Simulation summary

r²SCAN+rVV10 with HSE06 band edges predicts that a substitutional H impurity at the Te site (H$_{Te}$) in sphalerite zinc telluride (remark: spin-orbit coupling matters here, and is left out; this method missed its lab check) has a (+/-) charge transition level above the VBM of 1.30 eV, a (+/-) charge transition level below the CBM of 1.02 eV, a (-/2-) charge transition level above the VBM of 1.75 eV and a (-/2-) charge transition level below the CBM of 0.58 eV.